Calculated properties

## AlGa3As4 (P3m1), +3.6% uniaxial deformation along [0001]
GFN1-xTB (tight binding) results
frequency of the lowest Γ-point optical mode (negative values denote imaginary frequencies): 40.99 cm⁻¹

## AlScN2 (P-6m2)
LDA results
frequency of the lowest Γ-point optical mode (negative values denote imaginary frequencies): -56.22 cm⁻¹
average electronic part of the relative permittivity: 6.185

## SnSi5C6 (P3m1)
MACE-MPA-0 (machine-learned potential) results
frequency of the lowest Γ-point optical mode (negative values denote imaginary frequencies): 84.36 cm⁻¹

## SnGeSe2, ultrathin sheet
CHGNet 0.3.0 (machine-learned potential) results
frequency of the lowest Γ-point optical mode (negative values denote imaginary frequencies): 22.93 cm⁻¹

## FeCoCdPb (P4mm)
SevenNet-l3i5 (machine-learned potential) results
frequency of the lowest Γ-point optical mode (negative values denote imaginary frequencies): 75.88 cm⁻¹

## ZrHf2N2 (R-3m)
PET-OMAD-S (machine-learned potential) results
frequency of the lowest Γ-point optical mode (negative values denote imaginary frequencies): 86.22 cm⁻¹

## AlInZn3O6 (R3m)
r2SCAN results
frequency of the lowest Γ-point optical mode (negative values denote imaginary frequencies): 54.95 cm⁻¹

## fluorite CaF2
PBE results
remark: doubtful
frequency of the lowest Γ-point optical mode (negative values denote imaginary frequencies): 224.0 cm⁻¹

## Al2GaIn3P6 (P3m1)
GFN1-xTB (tight binding) results
frequency of the lowest Γ-point optical mode (negative values denote imaginary frequencies): 34.38 cm⁻¹

## Al4P2AsSb (Amm2)
PBE results
frequency of the lowest Γ-point optical mode (negative values denote imaginary frequencies): 59.35 cm⁻¹

## VIrTa (Pnma)
PBEsol results
frequency of the lowest Γ-point optical mode (negative values denote imaginary frequencies): 70.89 cm⁻¹

## Cu3Co (Fm-3m)
EAM (force field) results
frequency of the lowest Γ-point optical mode (negative values denote imaginary frequencies): 185.1 cm⁻¹

## hcp Cu (P63/mmc), +2.4% biaxial strain in the (11-20) plane, other dimensions held
GFN1-xTB (tight binding) results
frequency of the lowest Γ-point optical mode (negative values denote imaginary frequencies): 55.46 cm⁻¹

## AlB2-type MgB2 (P6/mmm)
BLYP results
frequency of the lowest Γ-point optical mode (negative values denote imaginary frequencies): 311.1 cm⁻¹

## Al3PAs2 (Imm2)
GFN1-xTB (tight binding) results
frequency of the lowest Γ-point optical mode (negative values denote imaginary frequencies): 67.64 cm⁻¹

## rock salt RbF, biaxially strained by -2% in the (110) plane
PET-MAD-S 1.6 (machine-learned potential) results
frequency of the lowest Γ-point optical mode (negative values denote imaginary frequencies): 156.4 cm⁻¹